At the LDA (VWN) level, Cd2Ca6N [Fm-3m] (+1% (111) biaxial strain) shows an electronic density of states near the Fermi level (within about 0.2 eV) of 0.872 states/eV per atom.
According to TM, In2CdGeP4 [I-42m] has a calculated bandgap of 0.94 eV.
At the hybrid DFT (HSE06) level, TaZrCa2O6 [Fm-3m] shows an electronic density of states near the Fermi level (within about 0.2 eV) of 0.178 states/eV per atom.
At the PET-OMat-S (machine-learned potential) level, Sn2PbBaO6 [Amm2] (+0.5% (001) biaxial strain) shows an energy relative to the unstrained structure of 0.496 meV/atom and an average of the two in-plane principal stresses (tension taken as positive) of 1.086 GPa.
At the DFT-PBEsol level, an atomically thin sheet of ScSb3Se4Te2 shows a calculated minimum vertical band gap of 1.038 eV.
According to DFT-PBEsol, SnCuSb [P3m1] has a lowest q = 0 optical phonon frequency ν_opt (minus sign if imaginary) of 92.61 cm⁻¹.
According to optB86b-vdW, SnNiPt2 [P4/mmm] has an average volume per atom of 15.3 A^3/atom.
According to DFT-PBEsol, BaBiO3 [Pm-3m] (at 1.5 GPa) (remark: doubtful: the cells may differ in a second way, such as a distortion that only some of them made, so their differences needn't come from the stated change) has an electronic density of states near the Fermi level (within about 0.4 eV) of 0.144 states/eV per atom.